DFT results

Formula  System  Theory  Remark  ¹⁷O quadrupole coupling C_Q (eQV_zz/h) [MHz]  Quadrupolar asymmetry parameter ηQ
amorphous InGaZnO4 of low density (5.24 g/cm³)  O atom (bonded to 1 In and 2 Zn at 1.91 to 2.05 Å), defect-free, quenched sample 1  r2SCAN  such values missed their lab check; a learned potential made the glass; the sign means little, as η is near 1  -4.35  0.96